## O(2×2)/Ru(0001) surface with hcp-site O at 1/4 ML coverage, surface Ru atom (bonded to O and 9 Ru, and to O of the adsorbate; 1.1 Å below the adsorbate-free surface's top heavy atom; one of 2 alike) beside intact adsorbed HCHO, surface coverage 0.99 nm⁻²
RPBE ΔSCF on r2SCAN+rVV10 geometries results
core-level Ru 3d5/2 binding energy (from the Fermi level, calibrated to one measured line): 280.27 eV
core-level Ru 3d5/2 binding-energy shift (relative to the substrate's own line): 0.27 eV

## bare RuAl(110), surface Ru atom (bonded to H, 6 Al and 4 Ru, and to C of the adsorbate; 0.1 Å above the adsorbate-free surface's top heavy atom) beside reacted SiMe3F (split into C2H6FSi (on Ru) and CH3 (on Ru)), coverage 1.00 per nm²
r2SCAN ΔSCF on r2SCAN+rVV10 geometries results
remark: its lab check passed, but had no case like this; its calibration, in a metal, may not carry over; other products may be lower
core-level Ru 3d5/2 binding energy (from the Fermi level, calibrated to one measured line): 278.85 eV